DFT results

When L10 TiAl (-2.4% isotropic strain within the (100) plane) is calculated with PBEsol, the lattice constant c is 3.944 Å, the density is 4.050 g/cm³, the mean distance to the nearest neighbour is 2.726 Å, the shortest distance from Ti to its first shell of neighbours is 2.726 Å, the longest distance from Ti to its first shell of neighbours is 2.854 Å and the strain normal to the (100) plane is 2.175 %. Experiment gives TiAl (tetragonal P4/mmm) a = 2.831, c = 4.067 Å (phase in multiphase Ta-doped Ti-Al alloy, XRD Rietveld refinement). Experiment gives unstrained TiAl (γ, tetragonal, P4/mmm) a density of 3.84 g/cm³. When YbTiWO6 [P4mm] is calculated with PBEsol (remark: doubtful), the lattice constant c is 7.754 Å. When Pb2F2ClBr [P4mm, No. 99] (+1.5% strain applied along the [100] axis) is calculated with PBE, the lattice constant c is 7.701 Å, the density is 6.995 g/cm³, the mean distance to the nearest neighbour is 2.764 Å, the shortest distance from Pb to its first shell of neighbours is 2.532 Å, the longest distance from Pb to its first shell of neighbours is 2.618 Å and the mean transverse strain is -0.697 %. When ordered Cs0.5Li1.5O [P-3m1, No. 164] is calculated with PBE (remark: doubtful), the lattice constant c is 5.352 Å.